r²SCAN + defect scattering theory gives off-center P_W in WSi2 (tungsten disilicide) (I4/mmm) (remark: not checked against measurements; only the initial slope, as a whole at.% may add far less) an average residual resistivity per at.% over crystal directions, dilute limit of 125 μΩ cm per at.%, a specific residual resistivity along the a axis (dilute limit) of 137 μΩ cm per at.% and an out-of-plane (c-axis) residual resistivity per at.%, dilute limit of 102 μΩ cm per at.%.
r²SCAN+rVV10 predicts that the band of the Si-H stretch of SiH2 bonded to two Si (the lower in wavenumber of 2 such; one mode per cell) at the reacting site before the step H* + H* → H2(g) (with both atoms from the first of two neighbouring top atoms that aren't dimerised (SiH-H and GeH-H); each site atom also has an outer H) on hydrogen-terminated Si(001) 2×1 surface (2.4 nm² surface cell) (remark: not checked against measurements; this method's intensities are noisy on Si and Ge, and weak ones by twofold or more) has an infrared intensity I_⊥ (per cell, field perpendicular to the surface plane) of 4.8 km/mol.
DD-PBE0 on r²SCAN geometries predicts that an interstitial Al in PSG, P/Si = 0.125 (electron chemical potential at midgap) (remark: not checked against measurements; the glass is a bond-switching model) has a thermodynamically stable charge state of 1 e.
optB88-vdW//rev-vdW-DF2 predicts that adsorbed Cu(CH3) on Cu(111) (remark: the same calculation in rev-vdW-DF2 missed its lab check) has a formation energy, ΔE_form, using solid Cu, CH4 gas and H2 gas as references of 1.40 eV.
DFT (PBEsol) predicts that monoclinic (P21/c) ZrO2 with La on 12.5% of the cation sites and compensating vacancies on 3.12% of the O sites (stress-free, one quasi-random Zr28La4O62 cell) (remark: not checked against measurements) has an ε_∞ (mean) of 5.19.
r²SCAN+rVV10 gives a β-Ga2O3(100) slab in vacuum (6 cation layers, bulk space group C2/m) (indexed with a = 12.2 Å, b = 3.0 Å, c = 5.8 Å, (2×1) slab, each surface with 4 adsorbed HF per 35 Å²) (remark: not checked against measurements; some molecules are loosely bound and turn easily; sensitive to the arrangement of H; the k-mesh can miss a band edge) an average ionization potential of the two surfaces of 8.32 eV, a mean electron affinity of the two faces of 5.19 eV and a calculated bandgap energy (counting any surface states) of 3.13 eV.
optB88-vdW//r²SCAN+rVV10 predicts that an inhibitor layer of chlorotrimethylsilane (bound by SiMe3Cl + H* → SiC3H9* + HCl) on amorphous Al2O3 surface with an OH density of 7.2 nm⁻² (surface cell area 1.11 nm²) (remark: r2SCAN+rVV10 missed its lab check on layers' densities and losses; one patch of a glass that a learned potential made; the slab has a lower form) has a saturation uptake per unit area, until sites run out or further molecules gain over 0.5 eV less than the first of 2.7 molecules per nm².
harmonic transition-state theory on optB88-vdW//rev-vdW-DF2 gives the reaction Al(CH3CH(CH2)CH3)2Cl* → Al(CH3CH(CH2)CH3)2* + Cl* on Al/Rh-terminated RhAl(110) (remark: the same calculation in rev-vdW-DF2 missed its lab check on barriers) a lg(k_rev/s⁻¹) at 300 °C, site-normalised, unit coverages of 10.1 and a log₁₀ of the surface reaction probability per collision from the gas phase at 300 °C of 0.0.
transition-state theory on ωB97M-V//r²SCAN+rVV10 predicts that tetrakis(dimethylamido)hafnium adsorbed on a full inhibitor layer of 3-hexyne (bound by hexyne + H* → C6H11*; 2.5 per nm²), less one molecule per cell, on amorphous HfO2 surface with an OH density of 6.7 nm⁻² (surface cell area 1.19 nm²) (remark: not checked against measurements; one patch of a glass that a learned potential made; with estimated vibrations) has an Arrhenius activation energy E_a,des for desorption of the intact molecule, T = 250 °C of 1.07 eV, a lg(k_des/s⁻¹), molecular desorption, T = 150 °C of 6.3, a lg(k_des/s⁻¹), molecular desorption, T = 250 °C of 8.8 and a lg(k_des/s⁻¹), molecular desorption, T = 350 °C of 10.4.
r²SCAN + a Boltzmann size-effect model gives gamma-TiCu (P4/nmm) (J ⟂ [1-10] within the (111) surface plane, single crystal, Fuchs-Sondheimer-type diffuse surfaces with p = 0) (remark: not checked against measurements; its bulk resistivity comes from a calculation that missed its lab check) a square-wire resistivity at 295 K and 5 nm linewidth of 55.7 μΩ·cm, a square-wire resistivity at 295 K and 10 nm linewidth of 39.8 μΩ·cm and a square-wire resistivity at 295 K and 20 nm linewidth of 31.9 μΩ·cm.
hybrid DFT (HSE06) gives monoclinic (P21/c) ZrO2 with Al on 6.25% of the cation sites and F on 3.12% of the anion sites (stress-free, one quasi-random Zr30Al2O62F2 cell) (remark: not checked against measurements) an ε_∞ (mean) of 4.39.
rev-vdW-DF2 on r²SCAN+rVV10 geometries gives the reaction Ge-O + H2O → Ge-OH + H-O of one molecule with one Ge-O bond in GeO2 (amorphous) (one site selected for a low-lying transition state and product, d(Ge–O) = 1.77 Å, ∠Ge–O–Ge = 114°, attacked Ge with 4 O neighbors, leaving O with 2 Ge) (remark: barely checked against measurements; a learned potential made the glass; probably about 0.2 eV too low, to judge by coupled cluster on molecules) a reaction barrier measured from the free molecule and the empty glass of -0.04 eV and an activation barrier ΔE‡ referenced to the molecule's most stable precursor state at the bond of 0.47 eV.
harmonic transition-state theory on optB88-vdW//rev-vdW-DF2 gives the step in which adsorbed Ir(C2H5)Cl2 and adsorbed H react to give adsorbed IrCl2 and adsorbed C2H6 on Ir(111) (remark: the same calculation in rev-vdW-DF2 missed its lab check on barriers; a bond is so stretched that an adsorbate may be little more than its pieces) a lg(k_rev/s⁻¹) at 300 °C, site-normalised, unit coverages of 4.1.
transition-state theory with Eckart tunneling on PW6B95-D3(BJ)//ωB97X-D3(BJ) predicts that the gas-phase protolysis RhCp(CO)2 + HI → RhI(CO)2 + CpH (remark: the same calculation in ωB97M-V missed its lab check on rates) has a base-10 logarithm of the limiting high-pressure rate constant k_∞ in cm³ molecule⁻¹ s⁻¹ at 100 °C of -25.6, a base-10 logarithm of the limiting high-pressure rate constant k_∞ in cm³ molecule⁻¹ s⁻¹ at 200 °C of -23.2, a base-10 logarithm of the limiting high-pressure rate constant k_∞ in cm³ molecule⁻¹ s⁻¹ at 300 °C of -21.6 and a base-10 logarithm of the limiting high-pressure rate constant k_∞ in cm³ molecule⁻¹ s⁻¹ at 400 °C of -20.4.
r²SCAN ΔSCF on HSE06 geometries predicts that an In atom (bonded to 3 As at 2.57 to 2.58 Å; 3.1 Å from the defect's centre; 3.7 Å into the In0.5Ga0.5As from the interface) at an As vacancy (charge +1; 1.9 Å into the In0.5Ga0.5As from the interface) in a stack of Al2O3/cation-terminated In0.5Ga0.5As(001) (remark: atoms' shifts narrowly missed their lab check; one small model of the interface; the alloy is an ordered stand-in; not converged with the cell's size) has a defect-induced shift in the In 3d binding energy of the same atom of 0.52 eV.
DFT (PBEsol) predicts that P42/nmc-phase ZrO2 whose cation sites are 9.38% Mn and whose O sites are 4.69% vacant, the vacancies compensating the dopant (relaxed lattice parameters and positions (zero stress), one Zr29Mn3O61 SQS, no configurational averaging) (remark: not checked against measurements; an electronic state is unsure) has a calculated bandgap energy (counting any defect levels) of 1.18 eV.
r²SCAN molecular dynamics predicts that one impact of a neutral 50 eV Ar atom on bare W(110) slab (incident at 90° to the surface plane, undeflected path 0.87 and 0.84 Å from W atoms at the top and 2.1 Å below it, respectively, target temperature 0 K, depth increasing inward from the highest host atom) (remark: one trajectory, not a mean) has a projectile nearest-neighbour distance after 0.8 fs of 4.26 Å, a projectile nearest-neighbour distance after 5 fs of 3.63 Å, a projectile nearest-neighbour distance after 9.2 fs of 3.00 Å, a projectile nearest-neighbour distance after 13.4 fs of 2.39 Å, a projectile nearest-neighbour distance after 17.7 fs of 1.80 Å and a projectile nearest-neighbour distance after 22.9 fs of 1.44 Å.
HSE06 (partly with r²SCAN force constants) + T-matrix and Boltzmann transport gives Mg replacing In in ZnInGaO4 (indium gallium zinc oxide) (R3m) (ordered cell, q = -1, no phonon-electron scattering, isotropic average) (remark: the same calculation in r2SCAN missed its lab check on dopants that give free carriers; the defect's scattering is probably a little low; the real, disordered material conducts heat much less well) a κ_L at room temperature with 1 × 10¹⁷ defects/cm³ of 25.4 W/m-K, a phononic thermal conductivity at room temperature with 1 × 10¹⁸ defects per cubic centimeter of 25.4 W/m-K, a lattice thermal conductivity at room temperature for a defect concentration of 1 × 10¹⁹ cm⁻³ of 25.1 W/m-K, a lattice thermal conductivity at room temperature for a defect concentration of 1 × 10²⁰ cm⁻³ of 23.3 W/m-K and a phononic thermal conductivity at room temperature with 1 × 10²¹ defects per cubic centimetre of 16.0 W/m-K.
RPBE//rev-vdW-DF2 predicts that the reaction Ni(PF3)* → Ni* + PF3* on Ni/Si-terminated NiSi(111) (remark: this method puts whole depositions too far uphill) has a ΔE_r (each adsorbed species calculated separately) of 0.87 eV.
RPBE on rescaled PBEsol geometries predicts that a freestanding [111]-oriented nanowire, 0.56 nm in diameter, of Co (cobalt) (Fm-3m) (temperature 300 K, axial current flow, 14 atoms in the 1D unit cell) (remark: not checked against measurements; a lower magnetic state may have been missed; very sensitive to the Fermi level) has a G_ball (ΔE_F = -0.2 eV) of 1.79 G₀, a G_ball (ΔE_F = -0.1 eV) of 1.31 G₀, a G_ball (ΔE_F = +0.1 eV) of 3.51 G₀ and a G_ball (ΔE_F = +0.2 eV) of 3.60 G₀.
transition-state theory on RPBE//r²SCAN+rVV10 predicts that the reaction BH3(g) + Cl* → BH2* + HCl(g) (exchange with a surface group; the two bonds swap partners) at a surface Ge atom next to Si on Cl-passivated Si(001)-2×1 (cell area 2.36 nm²) (remark: not checked against measurements) has a base-10 logarithm of the forward reaction rate (s⁻¹ per vacant site) for the gaseous reactant at 1 Torr and 400 °C of -13.3, a base-10 logarithm of the forward reaction rate (s⁻¹ per vacant site) for the gaseous reactant at 1 Torr and 600 °C of -9.6, a base-10 logarithm of the forward reaction rate (s⁻¹ per vacant site) for the gaseous reactant at 1 Torr and 800 °C of -7.2 and a base-10 logarithm of the forward reaction rate (s⁻¹ per vacant site) for the gaseous reactant at 1 Torr and 1000 °C of -5.5.
CCSD(T)//PBE0-D3(BJ) predicts that the gas-phase reaction [InH2(NEt2)]2 → 2 InH2(NEt2) (remark: not checked against measurements) has a ΔH_diss at 298 K of 211.1 kJ/mol.
PBEsol on HSE06 geometries predicts that a N monovacancy in sinoite (disilicon dinitride oxide) (charge 0, spin 1/2, about C1 symmetry, nucleus: N with 3 Si at 1.71 to 1.72 Å, 4.67 Å from the atom with the most spin) (remark: a lower, rearranged state exists; the state is in doubt) has an a_iso(¹⁴N) of 11.9 MHz, an axial part b of the ¹⁴N hyperfine interaction (A∥ = a_iso + 2b) of 2.76 MHz, a C_Q(¹⁴N) of -1.67 MHz and a net unpaired spin inside the atomic Voronoi polyhedron of 0.054 electrons.
ωB97M-V//ωB97X-D3(BJ) predicts that the gas-phase ion-pair formation e⁻ + Si(vinyl)Cl2 → Si(vinyl)Cl⁺ + Cl⁻ + e⁻ (remark: not checked against measurements) has a 0 K thermochemical threshold energy of 8.08 eV.
r²SCAN+rVV10 gives Ir lattice-matched in-plane to an Pd(100) substrate (1 monolayer) (remark: the program warned about an electronic state; the slab's magnetism may be an artefact) a work function (WF) of 5.88 eV, a shortest bond from the contact layer to a substrate Pd atom of 2.67 Å, a Bader atomic charge averaged over the first layer of -0.04 e, a top-layer spin magnetic moment per atom (Hirshfeld, absolute value) of 0.07 μ_B and a top-layer d-band center, ε_d − E_F of -1.84 eV.
CCSD(T)//PBE0-D3(BJ) predicts that the gas-phase reaction BH2(NiPr2) → BH3 + iPrN=CMe2 (remark: not checked against measurements) has a reaction enthalpy at 298 K of 227.3 kJ/mol.
hybrid DFT (HSE06) gives cobalt ad-atom on a single freestanding sheet of 2H-phase WS2 (remark: a hybrid suits the metal reservoir poorly; not checked against measurements) a neutral formation energy referenced to hcp Co of 2.47 eV.
harmonic transition-state theory on RPBE//rev-vdW-DF2 predicts that the reaction ring-C6* → chain-C6* on Al/Sc-terminated Al3Sc(111) (chain-C6: a chain of bare carbon atoms, ring-C6: a ring of bare carbon atoms) has a log10 of the forward rate constant in s⁻¹ at 200 °C of 0.0, a log10 of the forward rate constant in s⁻¹ at 300 °C of 2.4, a log10 of the forward rate constant in s⁻¹ at 400 °C of 4.2 and a log10(k_rev/s⁻¹) at 300 °C of 5.0.
r²SCAN with HSE06 band edges predicts that Zr replacing Hf in hafnon (hafnium silicate) (remark: may be too deep; such peaks were too low in GaN) has a luminescence band maximum for radiative capture of a hole by the defect with charge -1 of 5.80 eV.
DFT (LDA) gives TiO2 (anatase, 16 f.u.) with Ga on 1 of the Ti sites and 1 Li in interstitial positions (stress-free C2 structure, lowest-energy arrangement identified, parent anatase axes, a ≤ b) (remark: not checked against measurements; includes local shifts around the defects) an average Ti polar off-centering along a of 0.003 Å, a mean Ti polar displacement along the b axis of 0.003 Å, an average polar displacement of Ti along c of 0.000 Å and an ionic contribution to the polarization based on formal charges of 0.3 μC/cm².
r²SCAN+rVV10 gives a Pca2_1 Hf0.5Zr0.5O2 (101) slab in vacuum (8 cation layers) (pristine surfaces, applied biaxial strain +3%, c-axis polarization, Hf and Zr occupying alternate cation planes) (remark: not checked against measurements; it may have no barrier to the lower form; only metastable) a vacuum level difference between the polar faces (positive minus negative) of -1.07 eV.
HSE06 on r²SCAN geometries gives a Ga atom (bonded to 4 O; 3.25 Å from the defect) at interstitial H (charge +1; as a hydroxyl; nearest metals Zn at 2.4 Å, Zn at 2.5 Å, Ga at 2.6 Å, In at 2.7 Å and In at 2.8 Å) in amorphous mixed oxide of indium, gallium and zinc in the atomic proportions 4:2:3 (remark: such values missed their lab check; a learned potential made the glass; the sign means little, as η is near 1) a ⁷¹Ga quadrupole coupling constant (C_Q) of -23.7 MHz.